Computed values

C4 Nb3 Sc1 (space group #65)
functional: DFT (r2SCAN)
average Bader volume of Sc: 8.6 Å3
average Bader volume of Nb: 11.0 Å3
average Bader volume of C: 12.5 Å3

La2 Mg1 Pd1 (space group #123)
functional: DFT (r2SCAN)
average Bader charge of La: 1.06 e
average Bader charge of Mg: -0.46 e
average Bader charge of Pd: -1.67 e

Gd1 Pa1 Rh2 (space group #11)
functional: DFT (r2SCAN)
average volume per atom: 21.6 Å³/atom

Mg4 Pt1 Sr1 (space group #51)
functional: DFT (r2SCAN)
density of electronic states at ε<sub>F</sub>: 0.52 per eV per atom

Pu1 Ru1 Sb1 (space group #189)
functional: DFT (r2SCAN)
ΔE<sub>f</sub>: -0.60 eV/atom

Al1 O3 Y1 (space group #167)
functional: DFT (r2SCAN)
occupation n_4d per Y atom: 1.2
occupied Y 4d band center relative to the valence band maximum: -2.71 eV
occupation n_3p per Al atom: 0.7
occupied Al 3p band center relative to the valence band maximum: -3.98 eV
occupation n_2p per O atom: 5.1
occupied O 2p band center relative to the valence band maximum: -2.30 eV

Ga5 Li1 Rh1 (space group #123)
functional: DFT (r2SCAN)
average Bader charge of Li: 0.87 e
average Bader charge of Rh: -1.06 e
average Bader charge of Ga: 0.04 e

O5 P1 Rh1 (space group #15)
functional: DFT (r2SCAN)
average Bader charge of Rh: 1.94 e
average Bader charge of P: 3.87 e
average Bader charge of O: -1.16 e

BaYAgF6 (space group P-31c)
functional: r²SCAN shifted to the HSE06 gap
n<sub>∞</sub>: 1.47
electronic contribution to the dielectric constant: 2.16
n at 589 nm: 1.48
birefringence Δn at long wavelengths: 0.011
birefringence Δn at 589 nm: 0.012
Abbe no.: 78

LaRuSn (space group Pnma)
functional: DFT (r2SCAN)
average volume per atom: 23.3 Å³/atom

Mn1 Ni15 Zn4 (space group #123)
functional: DFT (r2SCAN)
ΔE<sub>f</sub>: -0.12 eV/atom

Al1 Mo1 Zn2 (space group #123)
functional: DFT (r2SCAN)
ħω_p (intraband, unscreened): 4.64 eV
minimum unscreened plasma energy over polarizations: 4.28 eV
energy of the lowest-lying plasmon: 16.79 eV
solar energy absorption of an opaque layer: 50 %
luminous transmittance of a 10 nm thick film: 36 %
spectral width of the hyperbolic regime: 0.00 eV

Ba4 I4 Si1 (space group #12)
functional: r²SCAN+rVV10
average Bader volume of Ba: 31.1 Å3
average Bader volume of Si: 53.3 Å3
average Bader volume of I: 58.0 Å3

In1 Pt7 Sb2 (space group #139)
functional: DFT (r2SCAN)
Re ε<sub>r</sub> at 633 nm wavelength: -8.9
imaginary part of the dielectric function at 633 nm: 23

Mg2 Sr1 Y1 (space group #123)
functional: DFT (r2SCAN)
remark: metallic, and in good metals electrons carry most of the heat
carrier thermal conductivity at 300 K according to the Wiedemann–Franz law: 16 W/(m K)
B/G: 1.70
longitudinal speed of sound: 4.28 km/s
v<sub>t</sub>: 2.45 km/s
mean sound velocity v<sub>m</sub>: 2.73 km/s
Debye temperature T<sub>D</sub>: 256 K
minimum phonon thermal conductivity: 0.51 W/(m K)

Ir1 Rh5 Y6 (space group #65)
functional: DFT (r2SCAN)
plasma frequency ω<sub>p</sub>: 3.92 eV
√⟨v_F²⟩: 5.20 ×10⁵ m/s
resistivity–mean free path product (ρλ): 18.5 ×10⁻¹⁶ Ω m²
ħω_p,min: 3.69 eV
maximum Drude plasma frequency: 4.07 eV
resistivity scaling figure of merit ρλ for the best axis: 17.4 ×10⁻¹⁶ Ω m²

In2 Zn4 Zr3 (space group #12)
functional: DFT (r2SCAN)
average Bader charge of Zr: 1.24 e
average Bader charge of Zn: -0.55 e
average Bader charge of In: -0.76 e

N1 Rh2 Ti6 (space group #14)
functional: DFT (r2SCAN)
Ti 3d contribution to N(E<sub>F</sub>) in states per eV per Ti atom: 1.04
Rh 4d contribution to N(E<sub>F</sub>) in states per eV per Rh atom: 0.25
N 2p contribution to N(E<sub>F</sub>) in states per eV per N atom: 0.055

Co2GaGe (space group P4/mmm)
functional: DFT (r2SCAN)
plasma frequency ω<sub>p</sub>: 5.58 eV
√⟨v_F²⟩: 6.60 ×10⁵ m/s
resistivity–mean free path product (ρλ): 10.8 ×10⁻¹⁶ Ω m²
ħω_p,min: 5.58 eV
maximum Drude plasma frequency: 5.59 eV
resistivity scaling figure of merit ρλ for the best axis: 10.8 ×10⁻¹⁶ Ω m²

C<sub>14</sub>H<sub>23</sub>NO<sub>2</sub> (space group #2)
functional: r²SCAN+rVV10
ΔE<sub>f</sub>: -0.24 eV/atom

Ag1 P10 (space group #2)
functional: hybrid DFT (HSE06)
calculated energy band gap: 1.66 eV

Hf2 O5 Pu2 S2 (space group #139)
functional: hybrid DFT (HSE06)
calculated min. direct gap: 1.00 eV

K1 N3 U1 Zn1 (space group #11)
functional: DFT (r2SCAN)
average volume per atom: 17.1 Å³/atom

Au1 Pb1 Rb1 S2 (space group #67)
functional: r²SCAN+rVV10
electron effective mass along [001]: 0.22 m₀
effective electron mass in the b direction: 0.61 m₀
electron effective mass m<sub>e</sub>* along the a direction: 0.64 m₀

Ru1 Si1 Ta1 (space group #62)
functional: DFT (r2SCAN)
average Bader volume of Ta: 13.8 Å3
average Bader volume of Ru: 17.2 Å3
average Bader volume of Si: 12.8 Å3

Cu3 Y2 Zn1 (space group #69)
functional: DFT (r2SCAN)
optical absorption per unit volume of a small spherical particle in water between 400 and 700 nm: 34 μm²/μm³
optical absorption per unit volume of a small spherical particle in water between 700 and 1350 nm: 3.2 μm²/μm³

Ac1 Cl5 Li1 Rb1 (space group #15)
functional: r²SCAN+rVV10
electric field gradient V<sub>zz</sub> at Rb: 4.90 ×10²¹ V/m²
η of the EFG at Rb: 0.14
modulus of the rubidium nuclear quadrupole coupling e²Qq/h: 15.8 MHz
frequency of the uppermost Rb NQR line: 7.93 MHz
electric field gradient V<sub>zz</sub> at Li: 0.028 ×10²¹ V/m²
η of the EFG at Li: 0.81

La<sub>3</sub>Sc<sub>2</sub>Ga<sub>3</sub>O<sub>12</sub> garnet
functional: r²SCAN shifted to the HSE06 gap
n<sub>∞</sub>: 1.93
electronic contribution to the dielectric constant: 3.74
n at 589 nm: 1.97
Abbe no.: 43
lowest photon energy with direct absorption coefficient α<sub>dir</sub> ≥ 1 μm⁻¹: 5.08 eV
calculated onset energy in excess of the band gap E<sub>g</sub>: 0.06 eV

La2 Mg1 Ru1 (space group #63)
functional: r²SCAN+rVV10
calculated energy band gap: 0.00 eV

Bi1 Pa1 S4 (space group #12)
functional: r²SCAN+rVV10
bulk modulus K: 31 GPa

H1 Pb1 S1 (space group #14)
functional: r²SCAN+rVV10 shifted to the HSE06 gap
n<sub>∞</sub>: 2.76
electronic contribution to the dielectric constant: 7.63
n at 589 nm: 3.20
birefringence Δn at long wavelengths: 0.556
birefringence Δn at 589 nm: 0.946
lowest photon energy with direct absorption coefficient α<sub>dir</sub> ≥ 1 μm⁻¹: 2.42 eV

Pd12Ag3Al (space group P4/mmm)
functional: DFT (r2SCAN)
average Bader volume of Pd: 16.0 Å3
average Bader volume of Ag: 14.9 Å3
average Bader volume of Al: 6.8 Å3